Computed values

crystal, space group, case, method, remark, result
Sr2Pd, I4/mcm, "(100) surface, 7.4 Å film", HSE06 hybrid DFT, doubtful: it includes the strain energy of another functional's geometry, E_surf 0.28 J/m2
CuCo3Ni2S8, R3m, "neutral Ni vacancy (6-fold site), 28-atom cell, from the pure elements", r2SCAN meta-GGA, -, defect formation energy 3.09 eV
IrPtGe2, P21/m, "(010) surface, 3.7 Å film", HSE06 hybrid DFT, -, mean density of states in a window of roughly ±0.2 eV centred on EF 0.446 states/eV per atom
Zr6N2O, "Pnnm, orthorhombic", "(001) surface, 4.9 Å film", vdW-DF2, -, mean density of states in a window of roughly ±0.2 eV centred on EF 0.654 states/eV per atom
PbCdZn6Se8, "P-42m, tetragonal", "neutral Li at an interstitial site, 32-atom cell, from the pure elements", r2SCAN meta-GGA, -, defect formation energy 0.15 eV
Sb2Se3, -, atomically thin sheet, DFT-LDA, -, EA 4.08 eV
Pd2Au3Sn2, "C2/m, monoclinic", "(100) surface, 9.2 Å film", r2SCAN meta-GGA, -, mean NN distance 2.710 Å; slab thickness between the outermost nuclei 7.270 Å; shortest interatomic contact 2.640 Å
W6PCl17, Imm2, "neutral Cl interstitial, 24-atom cell", MS0, -, calculated widest DOS gap near the Fermi level EF 0.354 eV; calculated occupied-unoccupied gap 0.135 eV
CoNi7Ge4, Pm, -, HSE06 hybrid DFT, -, mean density of states in a window of roughly ±0.4 eV centred on EF 0.295 states/eV per atom
HfZr3N2, Amm2, -, MACE-MPA-0 (machine-learned potential), -, cell volume per atom 16.1 Å³/atom
CdSb2O6, "P-31m, trigonal", "Mo replacing Sb, 1 in 6", revTPSS, -, substitutional energy -0.24 eV
NbW3S5Te3, "P3m1, trigonal", "P replacing S (site 3 of 5), 1 in 15", vdW-DF2, doubtful, mean density of states in a window of roughly ±0.4 eV centred on EF 0.408 states/eV per atom
Hf4NiSn, "P4/mcc, tetragonal", "(101) surface, 6.3 Å film", DFT (PBEsol), -, mean density of states in a window of roughly ±0.2 eV centred on EF 1.088 states/eV per atom
CaPdBi, "Pnma, orthorhombic", "(100) surface, 7.4 Å film", PBEsol+DMFT, -, largest long-lived d-shell local moment in the paramagnetic state 0.019 Bohr magnetons; max. d-shell μ_inst 0.572 Bohr magnetons; effective mass enhancement 1.003
FeSbSe, "P2_1/c, monoclinic", -, DFT (PBEsol), -, cell volume per atom 17.5 Å³/atom
HfTiSi, P4/nmm, "(100) surface, 11.2 Å film", HSEsol+SOC, -, electron work function 4.01 eV
BaPtZn, "P6_3/mmc, hexagonal", -, r2SCAN meta-GGA, -, a 4.434 Å; c lattice constant 9.187 Å
LaF2I, "R-3m, rhombohedral", "neutral vacancy on the I sublattice, 32-atom cell", r²SCAN+D3(BJ), -, net magnetic moment of the simulation cell (spin only) 1 Bohr magnetons; maximum site-projected spin moment 0.093 Bohr magnetons
Cs2PtF6, "P-3m1, trigonal", "(10-10) surface, 10.7 Å film", DFT-LDA, -, E_surf 0.32 J/m2
Ta8Ni3Pt, "P422, tetragonal", -, EAM (force field), -, polycrystalline shear modulus in the Voigt-Reuss-Hill approximation 51.68 GPa; polycrystalline Young's modulus (Hill) 140.6 GPa; Γ-point frequency of the computational cell's topmost phonon branch 281.5 cm^-1; ΔH_mix relative to Ta2Ni (I4/mcm) and Ta2Pt (I4/mcm) -5.193 meV per atom; νH 0.360; longitudinal wave velocity of the polycrystalline aggregate 3.880 km s⁻¹
ZrCrMo5P4, Amm2, -, DFT (PBEsol), -, net magnetic moment μ 0.16 μB/atom
Rh2Ag2Cu10TaAl, Fmm2, -, DFT (PBEsol), doubtful: the cell and its end members may not have kept one structure, ΔH_mix relative to RhAgCu5Al (Pmm2) and RhAgCu5Ta (Pmm2) 13.61 meV per atom
Zr3Ti2S10, P-1, "P substituting for S (site 3 of 5), 1 in 20", rVV10, -, substitutional energy 2.53 eV
ordered Zr0.5Ti0.5Pd, -, "(110)-oriented film, about 13 Å thick (on the ordered crystal's own axes), with Ni for the outermost Pd", DFT (PBEsol), -, mean NN distance 2.604 Å; thickness between the outermost atoms 10.87 Å; shortest interatomic distance between a substituted site and the remainder of the film 2.316 Å